ordered Sn0.4Si0.6 in Imm2, orthorhombic, pressurized to 4.5 GPa | PET-OMAD-S (machine-learned potential) | volume: 24 Å³/atom
Zr2PbGeS6Se2 in Cm, monoclinic, pressurized to 4.5 GPa | r2SCAN+D3(BJ) | volume: 21 Å³/atom
PtPd3Mn4 in I4/mmm, tetragonal, -3.6% uniaxial strain parallel to [100] | SevenNet-0 (machine-learned potential) | volume: 15 Å³/atom
zinc-blende BeSe in F-43m, cubic | r²SCAN | volume: 17 Å³/atom
BeCu4S4Te in R3m, rhombohedral | r²SCAN | volume: 18 Å³/atom
antiperovskite Gd3AlC, biaxial ε∥ = -1.2%, (001) plane | GGA-PBEsol | volume: 23 Å³/atom
Ir3Zn in P4/mmm, tetragonal | HSE | volume: 14 Å³/atom
Sr3Se2Te in P-3m1, trigonal | PBEsol+D3 | volume: 31 Å³/atom
RhPdCuAl in F-43m, cubic, biaxial ε∥ = +2%, (111) plane | PET-OMAD-S (machine-learned potential) | volume: 13 Å³/atom
Tl4As3Bi in P-43m, cubic | GAM | volume: 38 Å³/atom
ordered Cs0.5K1.5AgAs in Pm, monoclinic | GGA-PBEsol | volume: 31 Å³/atom
ordered TiSi0.5Ge0.5Te in P-4m2, tetragonal | GGA-PBEsol | volume: 19 Å³/atom